First-principles data

Formula; Case; Functional; Remark; Result
clean Mo(110); "reaction MoCl5 → MoCl4* + Cl* at a full inhibitor layer of butyltrihydroxysilane (bound by Si(nBu)(OH)3 → SiC4H11O3* + ½ H2; 5.2 per nm²), less one molecule per cell,, 1.54 nm² slab cell, gas phase at 10 Pa"; transition-state theory on rev-vdW-DF2//r²SCAN+rVV10; "not checked against measurements; each molecule is taken to wait as the bound ion; from a constrained structure, not a true saddle; the adsorbed precursor is ionized, so this holds only at about one per cell; the reference layer relaxed to a lower form; the top is only an upper limit; the top may be a constrained point on the way into the layer; with estimated vibrations"; "Arrhenius activation energy of the reaction from the adsorbed state (400 °C) 1.46 eV; log10 of the rate constant of the reaction from the adsorbed state in s⁻¹ (400 °C) 1.0; log10 of the forward rate per site in s⁻¹, ignoring the reverse reaction (400 °C) -1.8"
(101)-oriented α-cristobalite SiO₂ with single ≡Si–OH groups at a surface concentration of 4.9 nm⁻²; reaction O-H* + Mo(PhEt)2 → O-Mo(PhEt)(PhEt·H)* (Mo(PhEt)2 = bis(ethylbenzene)molybdenum), 1.63 nm² slab cell, gas phase at 10 Pa; transition-state theory on rev-vdW-DF2//r²SCAN+rVV10; "this method missed its lab check on sticking probabilities; a lower path may exist"; "Arrhenius activation energy of the reaction from the adsorbed state (250 °C) 1.28 eV; log10 of the rate constant of the reaction from the adsorbed state in s⁻¹ (250 °C) -0.6; log10 of the reverse rate constant in s⁻¹ (250 °C) 4.5; log10 of the forward rate per site in s⁻¹, ignoring the reverse reaction (250 °C) -7.3"
amorphous HfO₂ with 6.7 OH/nm², functionalized by O-H* + WF₆ → O-WF₅* + HF; reaction WF5* + H2 → WHF4* + HF, 1.19 nm² slab cell, gas phase at 10 Pa; transition-state theory on HSE06-D3(BJ)//r²SCAN+rVV10; "not checked against measurements; one patch of a glass that a learned potential made; the precursor's own reaction is doubtful"; "Arrhenius activation energy of the reaction from the adsorbed state (250 °C) 1.67 eV; log10 of the rate constant of the reaction from the adsorbed state in s⁻¹ (250 °C) -5.6; log10 of the reverse rate constant in s⁻¹ (250 °C) 1.4; log10 of the reaction probability per collision (250 °C) -18.6"
germanium (100) surface, 2×1 dimer reconstruction, with one hydrogen atom on each dimer atom; reaction Mo(CO)6 → Mo(CO)5* + CO, 1.28 nm² slab cell, gas phase at 10 Pa; transition-state theory on HSE06-D3(BJ)//r²SCAN+rVV10; r2SCAN+rVV10 missed its lab check on sticking probabilities; "Arrhenius activation energy of the reaction from the adsorbed state (250 °C) 1.30 eV; log10 of the rate constant of the reaction from the adsorbed state in s⁻¹ (250 °C) 1.1; log10 of the reverse rate constant in s⁻¹ (250 °C) 6.5; log10 of the reaction probability per collision (250 °C) -10.9"
clean W(110); "reaction C8H20NSi* + H2O → SiMe2(nBu)(NMe2) + OH* at a full inhibitor layer of butyl(dimethylamino)dimethylsilane (bound by SiMe2(nBu)(NMe2) → SiC8H20N* + ½ H2; 2.0 per nm²), 1.48 nm² slab cell, gas phase at 10 Pa"; transition-state theory on rev-vdW-DF2//r²SCAN+rVV10; "r2SCAN+rVV10 missed its lab check on layers' densities and losses; a higher saddle may lie on the way"; "Arrhenius activation energy of the reaction from the adsorbed state (250 °C) 0.57 eV; log10 of the rate constant of the reaction from the adsorbed state in s⁻¹ (250 °C) 6.0; log10 of the reverse rate constant in s⁻¹ (250 °C) -1.6; log10 of the reaction probability per collision (250 °C) -9.0"
pristine (100) surface of TiN; "reaction [CH2O3S]H* + RuO4 → [CH2O3S]ORuO2(OH)* at a full inhibitor layer of methanesulfonic acid (bound by MeSO3H → CH3SO3* + ½ H2; 5.6 per nm²), 1.78 nm² slab cell, gas phase at 10 Pa"; transition-state theory on optB88-vdW//r²SCAN+rVV10; "not checked against measurements; an unconfirmed saddle; its electronic state is in doubt; the adsorbed precursor is ionized, so this holds only at about one per cell; with estimated vibrations"; "Arrhenius activation energy of the reaction from the adsorbed state (250 °C) 1.60 eV; log10 of the rate constant of the reaction from the adsorbed state in s⁻¹ (250 °C) -4.6"
amorphous Si₃N₄ surface with 4.3 NH₂ nm⁻² and 4.3 NH nm⁻²; "reaction N-H* + Hf(NMe2)4 → N-Hf(NMe2)3* + HNMe2 (Hf(NMe2)4 = tetrakis(dimethylamido)hafnium) at a full inhibitor layer of (3-aminopropyl)triethoxysilane (bound by APTES → SiC9H22NO3* + H*; 1.7 per nm²), less one molecule per cell,, 1.16 nm² slab cell, gas phase at 10 Pa"; transition-state theory on optB88-vdW//r²SCAN+rVV10; "not checked against measurements; its edge-sharing tetrahedra may be unusually reactive; one patch of a glass that a learned potential made; the slab has a lower form; with estimated vibrations"; "Arrhenius activation energy of the reaction from the adsorbed state (250 °C) 0.32 eV; log10 of the rate constant of the reaction from the adsorbed state in s⁻¹ (250 °C) 10.0; log10 of the reverse rate constant in s⁻¹ (250 °C) 10.6; log10 of the reaction probability per collision (250 °C) -4.0"
hydroxylated m-ZrO₂(-111) with 4.5 bridging OH/nm²; "reaction O-H* + Zr(NMe2)4 → O-Zr(NMe2)3* + HNMe2 (Zr(NMe2)4 = tetrakis(dimethylamido)zirconium) at a full inhibitor layer of butanethiol (bound by BuSH + OH* → C4H9S* + H2O; 3.0 per nm²), less one molecule per cell,, 1.33 nm² slab cell, gas phase at 10 Pa"; transition-state theory on ωB97M-V//r²SCAN+rVV10; "not checked against measurements; an unconfirmed saddle; other bonds change too; with estimated vibrations"; "Arrhenius activation energy of the reaction from the adsorbed state (250 °C) 0.45 eV; log10 of the rate constant of the reaction from the adsorbed state in s⁻¹ (250 °C) 8.7; log10 of the reverse rate constant in s⁻¹ (250 °C) 9.7; log10 of the reaction probability per collision (250 °C) -0.2"
amorphous TiO2 with 4.1 OH per nm², carrying the product of Ru(acac)2(CO)2 → Ru(acac)2(CO)* + CO; reaction Ru(acac)2(CO)* + H2 → RuH(acac)(CO)* + Hacac, 1.46 nm² slab cell, gas phase at 10 Pa; transition-state theory on optB88-vdW//r²SCAN+rVV10; "not checked against measurements; one patch of a glass that a learned potential made"; "Arrhenius activation energy of the reaction from the adsorbed state (250 °C) 0.96 eV; log10 of the rate constant of the reaction from the adsorbed state in s⁻¹ (250 °C) 0.7; log10 of the reaction probability per collision (250 °C) -13.3"
clean Ru(0001); "reaction HfCl4 → HfCl3* + Cl* at a full inhibitor layer of isopropanol (bound by iPrOH → C3H7O* + ½ H2; 3.8 per nm²), 1.57 nm² slab cell, gas phase at 10 Pa"; transition-state theory on r²SCAN+rVV10; "not checked against measurements; from a constrained structure, not a true saddle; the inhibitors move aside, over an unknown barrier; the top may be a constrained point on the way into the layer; with estimated vibrations"; "Arrhenius activation energy of the reaction from the adsorbed state (250 °C) 0.22 eV; log10 of the prefactor of the reaction from the adsorbed state in s⁻¹ (250 °C) 12.4"
Cu2O(100) with 5.6 bridging OH per nm² (a model of copper's native oxide), carrying the product of Ru(cymene)(chd) → C16H21Ru* + H* (by C-H scission, and then H2O leaves to the gas, taking the surface's OH with it); reaction Ru(cymene)(C6H7)* + H2 → Ru(C6H7)(H2)* + cymene (with the co-reactant's H-H bond parted), 1.43 nm² cell, gas at 10 Pa; transition-state theory on r²SCAN+rVV10; "not checked against measurements; a lower path may exist; crowded by its periodic images; from a constrained structure, not a true saddle; the precursor's own reaction is doubtful; with estimated vibrations"; "Arrhenius activation energy of the reaction from the adsorbed state (250 °C) 1.63 eV; log10 of the prefactor of the reaction from the adsorbed state in s⁻¹ (250 °C) 12.5; log10 of the rate constant of the reaction from the adsorbed state in s⁻¹ (250 °C) -3.3"
clean Co(0001); "reaction Ru(tmm)(CO)3 → C7H5O3Ru* + H* (by C-H scission; Ru(tmm)(CO)3 = tricarbonyl(trimethylenemethane)ruthenium) at a full inhibitor layer of butylphosphonic acid (bound by BuPO3H2 → PC4H10O3* + ½ H2; 5.4 per nm²), less one molecule per cell,, 1.47 nm² slab cell, gas phase at 10 Pa"; transition-state theory on optB88-vdW//r²SCAN+rVV10; "not checked against measurements; an unconfirmed saddle; the inhibitors move aside, over an unknown barrier; the top may be a constrained point on the way into the layer; with estimated vibrations"; "Arrhenius activation energy of the reaction from the adsorbed state (250 °C) 2.37 eV; log10 of the rate constant of the reaction from the adsorbed state in s⁻¹ (250 °C) -10.6; log10 of the reverse rate constant in s⁻¹ (250 °C) 12.9; log10 of the reaction probability per collision (250 °C) -21.2"
clean Cu(111); "reaction C2H2N3* + H2O → triazole + OH* at a full inhibitor layer of 1,2,4-triazole (bound by triazole → C2H2N3* + ½ H2; 5.4 per nm²), 1.48 nm² slab cell, gas phase at 10 Pa"; transition-state theory on rev-vdW-DF2//r²SCAN+rVV10; "r2SCAN+rVV10 missed its lab check on layers' densities and losses; an upper limit; from a constrained structure, not a true saddle; includes a rearrangement of the surface; other bonds change too; with estimated vibrations"; "Arrhenius activation energy of the reaction from the adsorbed state (250 °C) 0.26 eV; log10 of the rate constant of the reaction from the adsorbed state in s⁻¹ (250 °C) 12.9"
bare Pt(111); "reaction Ru(acac)3 → C15H20O6Ru* + H* (by C-H scission; Ru(acac)3 = tris(acetylacetonato)ruthenium), 1.67 nm² cell, gas at 10 Pa"; transition-state theory on optB88-vdW//r²SCAN+rVV10; "r2SCAN+rVV10 missed its lab check on sticking probabilities; its electronic state is in doubt; the adsorbed molecule has a nearly broken bond"; "Arrhenius activation energy of the reaction from the adsorbed state (250 °C) 1.29 eV; log10 of the rate constant of the reaction from the adsorbed state in s⁻¹ (250 °C) -0.7"
non-crystalline Ta₂O₅ with 4.7 surface OH groups per square nanometer; reaction O-H* + Ru(cymene)(chd) → O-Ru(cymene)(chd·H)* (Ru(cymene)(chd) = (1,3-cyclohexadiene)(p-cymene)ruthenium), 1.27 nm² slab cell, gas phase at 10 Pa; transition-state theory on HSE06-D3(BJ)//r²SCAN+rVV10; "r2SCAN+rVV10 missed its lab check on sticking probabilities; a lower path may exist; one patch of a glass that a learned potential made; the slab has a lower form"; "Arrhenius activation energy of the reaction from the adsorbed state (250 °C) 0.93 eV; log10 of the rate constant of the reaction from the adsorbed state in s⁻¹ (250 °C) 3.1; log10 of the forward rate per site in s⁻¹, ignoring the reverse reaction (250 °C) 2.9"
amorphous Al2O3 with 7.2 OH per nm²; "reaction O-H* + Hf(NMe2)4 → O-Hf(NMe2)3* + HNMe2 (Hf(NMe2)4 = tetrakis(dimethylamido)hafnium) at a full inhibitor layer of bis(dimethylamino)dimethylsilane (bound by SiMe2(NMe2)2 + H* → SiC4H12N* + C2H7N; 1.8 per nm²), 1.11 nm² cell, gas at 10 Pa"; transition-state theory on ωB97M-V//r²SCAN+rVV10; "not checked against measurements; from a constrained structure, not a true saddle; one patch of a glass that a learned potential made; the slab has a lower form; the top may be a constrained point on the way into the layer; with estimated vibrations"; "Arrhenius activation energy of the reaction from the adsorbed state (250 °C) 0.25 eV; log10 of the rate constant of the reaction from the adsorbed state in s⁻¹ (250 °C) 5.8; log10 of the reverse rate constant in s⁻¹ (250 °C) 2.9; log10 of the reaction probability per collision (250 °C) -7.5"
Si₀.₅Ge₀.₅(100) whose mixed Si-Ge dimers bear OH on Si and H on Ge, on alternating sides of the row; "reaction O-[C3H9Si]* + Hf(NMe2)4 → O-Hf(NMe2)3* + [C3H9Si]NMe2 (Hf(NMe2)4 = tetrakis(dimethylamido)hafnium) at a full inhibitor layer of (dimethylamino)trimethylsilane (bound by SiMe3(NMe2) + H* → SiC3H9* + C2H7N; 3.3 per nm²), 1.22 nm² slab cell, gas phase at 10 Pa"; transition-state theory on optB88-vdW//r²SCAN+rVV10; "not checked against measurements; from a constrained structure, not a true saddle; one random arrangement of the alloy; with estimated vibrations"; "Arrhenius activation energy of the reaction from the adsorbed state (250 °C) 3.35 eV; log10 of the rate constant of the reaction from the adsorbed state in s⁻¹ (250 °C) -23.5; log10 of the reaction probability per collision (250 °C) -35.8"
hydroxylated wurtzite ZnO(0001) (5.6 bridging OH/nm²); reaction O-H* + HfCp(NMe2)3 → O-Hf(C5H5)(NMe2)2* + HNMe2 (HfCp(NMe2)3 = (cyclopentadienyl)tris(dimethylamido)hafnium), 1.08 nm² slab cell, gas phase at 10 Pa; transition-state theory on optB88-vdW//r²SCAN+rVV10; "r2SCAN+rVV10 missed its lab check on sticking probabilities; a lower path may exist; a lower, reacted state exists; includes a rearrangement of the surface; other bonds change too; the adsorbed molecule has a nearly broken bond; the polar slab has an unscreened field"; "Arrhenius activation energy of the reaction from the adsorbed state (250 °C) 0.05 eV; log10 of the rate constant of the reaction from the adsorbed state in s⁻¹ (250 °C) 12.0"
bare cubic TaN(100), distorted; "reaction Hf(NMe2)4 → C8H23HfN4* + H* (by C-H scission, on the surface's metal atoms; Hf(NMe2)4 = tetrakis(dimethylamido)hafnium) at a full inhibitor layer of aniline (bound by aniline → C6H6N* + ½ H2; 3.9 per nm²), 1.54 nm² cell, gas at 10 Pa"; transition-state theory on rev-vdW-DF2//r²SCAN+rVV10; "not checked against measurements; from a constrained structure, not a true saddle; its electronic state is in doubt; the ideal slab's distortion is peculiar to this cell; with estimated vibrations"; "Arrhenius activation energy of the reaction from the adsorbed state (250 °C) 2.56 eV; log10 of the rate constant of the reaction from the adsorbed state in s⁻¹ (250 °C) -18.1; log10 of the reaction probability per collision (250 °C) -32.0"
Si(100)-(2×1), with one H on each dimer atom, carrying the product of Ru(dmbd)(CO)3 → Ru(dmbd)(CO)2* + CO; reaction Ru(dmbd)(CO)2* + H2 → RuH(CO)2(dmbd·H)* (and then RuC8H12O2 leaves to the gas), 1.18 nm² cell, gas at 10 Pa; transition-state theory on r²SCAN+rVV10; "not checked against measurements; an approximate top, which may be no true saddle"; "Arrhenius activation energy of the reaction from the adsorbed state (250 °C) 1.36 eV; log10 of the prefactor of the reaction from the adsorbed state in s⁻¹ (250 °C) 12.7; log10 of the rate constant of the reaction from the adsorbed state in s⁻¹ (250 °C) -0.3; log10 of the reverse rate constant in s⁻¹ (250 °C) 5.2; log10 of the reaction probability per collision (250 °C) -13.1"
amorphous MoO3 with 4.1 OH per nm² (a model of molybdenum's native oxide); "reaction [C4H9O3P]H* + Ru(EtCp)2 → [C4H9O3P]Ru(EtCp)* + EtCpH (Ru(EtCp)2 = bis(ethylcyclopentadienyl)ruthenium) at a full inhibitor layer of butylphosphonic acid (bound by BuPO3H2 + OH* → PC4H10O3* + H2O; 3.4 per nm²), 1.46 nm² cell, gas at 10 Pa"; transition-state theory on rev-vdW-DF2//r²SCAN+rVV10; "not checked against measurements; its electronic state is in doubt; may be too low, as electrons probably enter the slab's coarsely sampled conduction band; one patch of a glass that a learned potential made; with estimated vibrations"; "Arrhenius activation energy of the reaction from the adsorbed state (250 °C) 2.26 eV; log10 of the rate constant of the reaction from the adsorbed state in s⁻¹ (250 °C) -7.9; log10 of the forward rate per site in s⁻¹, ignoring the reverse reaction (250 °C) -17.3"
bare CoSi2(111), ending in a Si-Co-Si trilayer; "reaction Hf(NMe2)4 → C8H23HfN4* + H* (by C-H scission; Hf(NMe2)4 = tetrakis(dimethylamido)hafnium) at a full inhibitor layer of butanethiol (bound by BuSH → C4H9S* + H*; 3.6 per nm²), 1.10 nm² cell, gas at 10 Pa"; transition-state theory on optB88-vdW//r²SCAN+rVV10; "not checked against measurements; from a constrained structure, not a true saddle; with estimated vibrations"; "Arrhenius activation energy of the reaction from the adsorbed state (250 °C) 2.07 eV; log10 of the rate constant of the reaction from the adsorbed state in s⁻¹ (250 °C) -13.5; log10 of the reaction probability per collision (250 °C) -22.8"
hydroxylated rutile SnO₂(110) with terminal and bridging OH at 4.7 and 4.7 per nm² respectively; "reaction O-H* + MoO2Cl2 → O-MoO2Cl* + HCl at a full inhibitor layer of (dimethylamino)trimethylsilane (bound by SiMe3(NMe2) + H* → SiC3H9* + C2H7N; 2.3 per nm²), less one molecule per cell,, 1.29 nm² slab cell, gas phase at 10 Pa"; transition-state theory on r²SCAN+rVV10; "not checked against measurements; sensitive to the slab's thickness; with estimated vibrations"; "Arrhenius activation energy of the reaction from the adsorbed state (400 °C) 0.68 eV; log10 of the prefactor of the reaction from the adsorbed state in s⁻¹ (400 °C) 13.2; log10 of the rate constant of the reaction from the adsorbed state in s⁻¹ (400 °C) 8.1; log10 of the reverse rate constant in s⁻¹ (400 °C) 10.2; Arrhenius activation energy of desorption of the gaseous product (400 °C) 0.29 eV; log10 of the prefactor of desorption of the gaseous product in s⁻¹ (400 °C) 15.2"
a-WO₃ surface (4.1 OH nm⁻²) representing the native oxide of tungsten; reaction O-H* + Mo(MeCp)(CO)2(NO) → O-Mo(CO)2(NO)* + MeCpH (Mo(MeCp)(CO)2(NO) = dicarbonyl(methylcyclopentadienyl)(nitrosyl)molybdenum), 1.46 nm² slab cell, gas phase at 10 Pa; transition-state theory on r²SCAN+rVV10; "this method missed its lab check on sticking probabilities; a lower path may exist; one patch of a glass that a learned potential made"; "Arrhenius activation energy of the reaction from the adsorbed state (250 °C) 0.79 eV; log10 of the prefactor of the reaction from the adsorbed state in s⁻¹ (250 °C) 12.6; log10 of the rate constant of the reaction from the adsorbed state in s⁻¹ (250 °C) 5.0; log10 of the reverse rate constant in s⁻¹ (250 °C) 8.2; log10 of the reaction probability per collision (250 °C) -5.6"